First-principles data

gaseous Zn(allyl)2, name: bis(allyl)zinc
functional: B2GP-PLYP-D3(BJ)//ωB97X-D3(BJ)
remark: not checked against measurements
adiabatic electron affinity Eea: 0.03 eV
VDE of the anion: 0.73 eV

gaseous Zr(OMe)4(NCMe), name: (acetonitrile)tetramethoxozirconium
functional: B2GP-PLYP-D3(BJ)//ωB97X-D3(BJ)
remark: not checked against measurements; the ion may have a lower form
adiabatic electron affinity (AEA) for forming the rearranged anion: 0.13 eV

gaseous MoCl4(NCMe)2, name: bis(acetonitrile)tetrachloromolybdenum
functional: ωB97M-V//ωB97X-D3(BJ)
remark: not checked against measurements; the ion may have a lower form
adiabatic electron affinity Eea: 2.69 eV

gaseous BMe2(PMe3), name: dimethyl(trimethylphosphine)boron
functional: ωB97M-V//ωB97X-D3(BJ)
remark: not checked against measurements; the ion is at best metastable
adiabatic electron affinity Eea: -0.31 eV